PBEsol run on Ge2ZnH6 (I4/mmm) finished: crystallographic density Dx = 4.365 g/cc, average nearest-neighbor distance = 1.889 Å, length of lattice vector a = 3.232 Å, unit-cell parameter c = 15.78 Å, average distance from the Ge site to its 8 nearest neighbors = 2.221 Å
PBEsol run on LiYCu₄ (F-43m, No. 216), -2.25% strain applied along the [110] axis finished: crystallographic density Dx = 6.649 g/cc, average nearest-neighbor distance = 2.590 Å, shortest Cu–neighbor distance in the first coordination shell = 2.413 Å, largest Cu–ligand distance in the first coordination shell = 2.553 Å, ⟨ε⊥⟩ = 0.819 %
PBEsol run on LuScPCl (R3m, No. 160) finished: crystallographic density Dx = 6.027 g/cc, average nearest-neighbor distance = 2.623 Å, length of lattice vector a = 3.811 Å, unit-cell parameter c = 18.81 Å, average distance from the Sc site to its 6 nearest neighbors = 2.697 Å
PBEsol run on BaReO₃ (P6₃/mmc, No. 194) finished: crystallographic density Dx = 8.285 g/cc, average nearest-neighbor distance = 2.184 Å, length of lattice vector a = 5.694 Å, unit-cell parameter c = 5.305 Å, average distance from the Re site to its 6 nearest neighbors = 2.017 Å
r²SCAN run on zinc aluminate spinel (Fd-3m, No. 227), biaxially strained by +1.2% in the (001) plane finished: crystallographic density Dx = 4.566 g/cc, average nearest-neighbor distance = 1.911 Å, shortest Zn–neighbor distance in the first coordination shell = 1.958 Å, largest Zn–ligand distance in the first coordination shell = 1.958 Å, lattice strain Δd/d0 of the (001) planes = -1.285 %; vs measured: unstrained ZnAl2O4 (gahnite, spinel, Fd-3m): density = 4.6083 g/cm³ (299 K, X-ray diffraction)
PBE run on Ge4PbC3 (P3m1) finished: crystallographic density Dx = 6.580 g/cc, average nearest-neighbor distance = 2.004 Å, length of lattice vector a = 3.563 Å, unit-cell parameter c = 12.25 Å, average distance from the Pb site to its 3 nearest neighbors = 2.267 Å
PBE run on NaCl-type scandium arsenide, biaxially strained by -2% in the (001) plane finished: crystallographic density Dx = 4.981 g/cc, average nearest-neighbor distance = 2.689 Å, shortest As–neighbor distance in the first coordination shell = 2.689 Å, largest As–ligand distance in the first coordination shell = 2.763 Å, lattice strain Δd/d0 of the (001) planes = 0.693 %
LDA run on GaAlO₃ (Imma, No. 74), under an applied pressure of 9 GPa finished: crystallographic density Dx = 5.595 g/cc, average nearest-neighbor distance = 1.814 Å, average distance from the Ga site to its 12 nearest neighbors = 2.479 Å